{"compound": "clean (100) surface of TiN", "system": "one impact of a neutral 15 eV Ar atom, incident along the normal, on a line that passes 1.08 Å from N at the top and 1.12 Å from Ti 0.2 Å below the top, slab at 0 K", "method": "r²SCAN molecular dynamics", "remark": "one trajectory, not a mean", "maximum depth d_max of Ar below the topmost host atom (negative above it) [angstrom]": -1.01, "projectile–N distance of closest approach [angstrom]": 1.98, "projectile–Ti distance of closest approach [angstrom]": 1.81, "maximum Ti recoil energy in the slab [eV]": 3.68, "maximum N recoil energy in the slab [eV]": 1.70}
{"compound": "clean Mo(110) surface", "system": "one impact of a neutral 50 eV Ar atom, incident at 75° from the normal, on a line that passes 1.79 Å from Mo at the top and 1.24 Å from Mo at the top, slab at 0 K", "method": "r²SCAN molecular dynamics", "remark": "one trajectory, not a mean", "maximum depth d_max of Ar below the topmost host atom (negative above it) [angstrom]": -1.84, "projectile–Mo distance of closest approach [angstrom]": 2.01, "maximum Mo recoil energy in the slab [eV]": 0.45}